Computed values

trigonal AlHg2CsSe4 (P3121), temperature: 300 by Boltzmann equation in the hybrid HSE06 -> mean lattice thermal conductivity at 300 K by the Boltzmann equation in HSE06 0.36 W/(m K), lattice thermal conductivity in its worst direction at 300 K by the Boltzmann equation in HSE06 0.14 W/(m K), ratio of the best direction's lattice thermal conductivity to the worst's at 300 K by the Boltzmann equation in HSE06 3.44, mean width of the phonons, as a share of their frequency, at 300 K by the Boltzmann equation in HSE06 4.60 %, share of the lattice thermal conductivity that is tunnelling between modes at 300 K by the Boltzmann equation in HSE06 36.00 %